CuZn23O24 [Cmmm]
functional: r2SCANh
remark: the magnetic order is undecided
maximum local magnetic moment: 0.72 μ_B
saturation magnetic polarisation Js: 0.03 T

tetragonal Y2Co14B [P42/mnm]
functional: r2SCAN meta-GGA
maximum local magnetic moment: 1.99 μ_B
saturation magnetic polarisation Js: 1.19 T
magnitude of the spin polarisation of the Fermi-level density of states: 58 %
FM stabilisation energy against the most favourable competing order: 35 meV per magnetic atom
experiment: ordered moment 1.36 μB (for Co, site 16k2, neutron diffraction), saturation magnetisation 1 T (293 K)